First-principles data

ωB97X-D3(BJ) predicts that gaseous Cu(MeCp)2⁻ (singlet, anion of: bis(methylcyclopentadienyl)copper) has a net atomic charge of copper in the Hirshfeld scheme of 0.40 e, a least positive Hirshfeld charge on one methylcyclopentadienyl ligand of -0.71 e and a most positive Hirshfeld charge on one methylcyclopentadienyl ligand of -0.70 e.